First-principles data

| Compound | Case | Functional | Remark | Log10 of the uptake rate on TiN(100) over that on Si3N4 (150 °C) | Log10 of the uptake rate on TiN(100) over that on Si3N4 (250 °C) | Log10 of the uptake rate on TiN(100) over that on Si3N4 (350 °C) |
|---|---|---|---|---|---|---|
| bare TiN(100) substrate compared with an amorphous Si<sub>3</sub>N<sub>4</sub> substrate exposing 4.3 NH<sub>2</sub> and 4.3 NH sites per nm² | initial uptake of bis(ethylcyclopentadienyl)ruthenium after the inhibitor CF3COOH (100 Pa; a full layer wherever it stays), precursor at 10 Pa | transition-state theory on optB88-vdW//r²SCAN+rVV10 (no better than guessing on published processes) | r2SCAN+rVV10 missed its lab check on sticking probabilities; first steps on ideal surfaces, not a film's selectivity; one patch of a glass that a learned potential made; the slab has a lower form; this approach missed its lab check on selectivity; uptake on Si3N4 may be too high; uptake on TiN(100) may be too low | -3.1 | -2.4 | -1.9 |